Simulation summary

With ωB97M-V//ωB97X-D3(BJ), we obtain for the gas-phase dissociative ionization e⁻ + VO2F → VOF + O⁺ + 2 e⁻ (remark: not checked against measurements; unsure, as CCSD(T) disagrees) a thermochemical threshold energy at 0 K of 18.88 eV.

With r2SCAN-D4//ωB97X-D3(BJ), we obtain for the gas-phase dissociative ionization e⁻ + TiMeF → TiMe + F⁺ + 2 e⁻ (remark: not checked against measurements) a thermochemical threshold energy at 0 K of 23.92 eV.